At the r²SCAN+rVV10 level, the etch step (*O)3Si(OSi(CH3)3) + H2O(g) → (*O)3Si(OH) + Si(CH3)3(OH)(g) (H2O replacing OSi(CH3)3) on SiO2 (amorphous) with 2.1 × 10¹⁴ OSiMe3/cm² and 2.1 × 10¹⁴ OH/cm² (Si center with Si-O distances of 1.59, 1.61, 1.65 and 1.65 Å before reaction, 1.59 Å bond cleaved, 1.45 nm² simulation cell) (remark: one patch of a glass that a learned potential made; one site of one small amorphous model) shows a Si-O distance at the transition state (a bond that the reaction forms) of 1.81 Å, a O-H distance at the transition state (a bond that the reaction forms) of 1.27 Å, an oxygen–hydrogen separation in the transition state for the bond that breaks of 1.16 Å, a silicon–oxygen separation in the transition state for the bond that breaks of 1.83 Å and a lower bound on the magnitude of the TS imaginary frequency of 868 cm⁻¹.